Calculated properties

gaseous HfCp2(OMe)2, name: bis(cyclopentadienyl)dimethoxohafnium; G0W0@ωB97X-D3(BJ)//ωB97X-D3(BJ) (remark: not checked against measurements); binding energy of occupied level 1 (counted from the highest, with levels of like energy grouped) 8.2 eV; binding energy of occupied level 2 (counted from the highest, with levels of like energy grouped) 8.6 eV; binding energy of occupied level 3 (counted from the highest, with levels of like energy grouped) 9.4 eV; binding energy of occupied level 4 (counted from the highest, with levels of like energy grouped) 9.7 eV; binding energy of occupied level 5 (counted from the highest, with levels of like energy grouped) 10.3 eV; binding energy of occupied level 6 (counted from the highest, with levels of like energy grouped) 12.9 eV
clean Co(0001), Si atom (in C3H9Si; bonded to 3 C, and to 3 Co of the surface) of the adsorbed product of the step SiHMe3 → SiMe3* + H*, areal coverage of 1.19 per square nanometer; RPBE ΔSCF on r2SCAN+rVV10 geometries (remark: not checked against measurements; the product may have lower forms); core-level Si 2p3/2 binding-energy shift (relative to Si bonded to H and 3 C in gaseous SiHMe3, after adding the adsorbate-free surface's work function) -1.64 eV
symmetric tilt grain boundary in hcp Hf with tilt axis [1-210] and grain boundary plane (30-32); PBEsol + SOC + Landauer transport (remark: the same calculation in r2SCAN missed its lab check); specific resistance 2.70 fΩ m²; mean electron reflection probability 57.9 %; Landauer conductance per area 0.2149 ×10¹⁵ S/m²
V_O with added H near the a-HfO2/a-Al2O3 interface, depth in a-Al2O3 = 1.9 Å, relative to interface 1; DFT-r2SCAN (remark: one site in one model; the passivant doesn't stay bonded at the defect; this method missed its lab check); O-H bond length (charge state +3) 0.967 Å; harmonic O-H stretch wavenumber (charge state +3) 3716 cm-1; anharmonic O-H stretch wavenumber (charge state +3) 3535 cm-1; harmonic O-D stretch wavenumber (charge state +3) 2705 cm-1; anharmonic O-D stretch wavenumber (charge state +3) 2609 cm-1
TaC (Fm-3m), beryllium atom occupying a carbon lattice site, rich limits from the elemental reference phases or the onset of spontaneous vacancy formation, neglecting secondary compound phases; PBEsol on r2SCAN geometries (remark: not checked against measurements); solution energy (Ta-rich, Be from bulk Be) 1.40 eV; solution energy (C-rich, Be from bulk Be) 1.83 eV
tetragonal GeO2, interstitial hydrogen complexed with an arsenic atom occupying a germanium lattice site, charge +1, spin 1/2, about C1 symmetry, nucleus: As with 6 O at 1.80 to 2.21 Å, part of the defect and with the most spin; DFT-HSE06 (remark: this charge is never the stable one; the isotropic part lacks core polarization; in a test radical the isotropic part was over 25% off the all-electron value); principal ⁷⁵As hyperfine value (smallest in size) 7548 MHz; principal ⁷⁵As hyperfine value (middle in size) 7558 MHz; principal ⁷⁵As hyperfine value (largest in size) 7662 MHz
bimolecular gas-phase insertion step SiHCl + SiH2I2 → SiH2ClSiHI2; ωB97X-D3(BJ); Hirshfeld charge on the less positive Si at the reaction site in the product 0.15 e; Hirshfeld charge on the more positive Si at the reaction site in the product 0.23 e
second transition state in the aqueous cleavage of the Hf-O bond of Hf(OH)3-OY(OH)2(H2O) (a cluster model of doped or mixed HfO2) by H2O2 (keeping its O-O bond), 3 further explicit waters, etchant at 1 mol/L, a path on which the metal first binds the new group; at this point: 2 H transfers; B3LYP-D4/C-PCM; Hf-O distance (bond to the leaving group) 2.148 Å; magnitude of the imaginary frequency 972 cm-1
BAs (F-43m), [100] tensile test at a constant confining pressure of 4 GPa, other stresses relaxed, stress and strain measured from the hydrostatically compressed state; DFT-r2SCAN; strain enthalpy (at 1% tensile strain) 1.2 meV/atom; strain enthalpy (at 2.5% tensile strain) 7.2 meV/atom; strain enthalpy (at 5% tensile strain) 28.4 meV/atom; strain enthalpy (at 7.5% tensile strain) 63.4 meV/atom; strain enthalpy (at 10% tensile strain) 111.5 meV/atom; strain enthalpy (at 12.5% tensile strain) 172.1 meV/atom
clean Ta(110), C atom (in C4O4W; bonded to O and W) of the adsorbed product of the step W(CO)5* → W(CO)4* + CO* (earlier: W(CO)6 dissociates at its bond to CO), areal coverage of 0.81 per square nanometer; PBEsol ΔSCF on r2SCAN+rVV10 geometries (remark: its lab check passed, but had no case like this; the product may have lower forms); core-level C 1s binding energy (from the Fermi level, calibrated to one measured line) 285.46 eV
amorphous In-Ga oxide (In:Ga = 1:2), O atom (bonded to 3 Ga; 2.52 Å from the defect) at interstitial H (charge -1; as a hydroxyl; nearest metals Ga at 2.4 Å, Ga at 2.5 Å, Ga at 2.7 Å, Ga at 2.8 Å and In at 3.2 Å); DFT-r2SCAN (remark: not checked against measurements; a learned potential made the glass; it may ionize in a larger cell; metals trap two of the electrons, and in HSE06 such forms are almost never as stable as charge +1; without the cell's charged background, about 0.2 eV higher per unit of positive charge; with the core hole its sign may differ); initial-state O 1s binding-energy shift (relative to its element's mean in the defect-free film) -0.51 eV; initial-state O 1s binding-energy shift (relative to the same atom without the defect) 0.07 eV
clean Mo(110), reacted SiH2(NEt2)2 (split into C8H21N2Si (on Mo) and H (on Mo)), areal coverage of 0.65 per square nanometer; r2SCAN on r2SCAN+rVV10 geometries (remark: other products may be lower); work function with the adsorbate 3.69 eV